| Crystal | System | Theory | Remark | Result |
|---|---|---|---|---|
| methyl-terminated amorphous SiO2 with residual OH (2.8 Si-CH3 and 1.4 OH per nm²), a model of SiOCH | reaction [C4H12NSi]* + Ru(C6H6)(chd) → [C4H12NSi]Ru(C6H6)* + chd (Ru(C6H6)(chd) = (benzene)(1,3-cyclohexadiene)ruthenium) at a full inhibitor layer of bis(dimethylamino)dimethylsilane (bound by SiMe2(NMe2)2 + H* → SiC4H12N* + C2H7N; 0.7 per nm²), 1.45 nm² periodic slab, gas held at 10 Pa | transition-state theory on r²SCAN+rVV10 | not checked against measurements; from a constrained structure, not a true saddle; one patch of a glass that a learned potential made; the products lie above the transition state; the slab may have a lower form; with estimated vibrations | log10 of net reaction events per site per second at 150 °C, disregarding competing reactions -23.9 |
| amorphous HfO2 surface bearing 6.7 OH groups per nm² | reaction [C8H17O3P]H* + HfCp(NMe2)3 → [C8H17O3P]Hf(C5H5)(NMe2)2* + HNMe2 (HfCp(NMe2)3 = (cyclopentadienyl)tris(dimethylamido)hafnium) at a full inhibitor layer of octylphosphonic acid (bound by OctPO3H2 + OH* → PC8H17O3* + H* + H2O; 5.0 per nm²), 1.19 nm² periodic slab, gas held at 10 Pa | transition-state theory on rev-vdW-DF2//r²SCAN+rVV10 | not checked against measurements; from a constrained structure, not a true saddle; one patch of a glass that a learned potential made; the final products' energy is unknown; the reference layer relaxed to a lower form; with estimated vibrations | log10 of net reaction events per site per second at 150 °C, disregarding competing reactions -97.9; log10 of net reaction events per site per second at 250 °C, disregarding competing reactions -80.5; log10 of net reaction events per site per second at 350 °C, disregarding competing reactions -68.8 |